Task: estimate the r2SCAN+U result for VO2(M1) [#14].
Answer: computed least direct gap 0.73 eV